Simulation summary

| formula | case | method | remark | K 2p BE shift referenced to the K_i defect with charge +1 [eV] |
|---|---|---|---|---|
| low quartz (SiO₂) | C_{O}-Kᵢ pair, charge -1, atom: K with 8 O at 2.49 to 3.01 Å and 1 Si at 3.00 Å, part of the defect | HSE06 ΔSCF on r2SCAN geometries | such values missed their lab check, which had only other elements | -1.33 |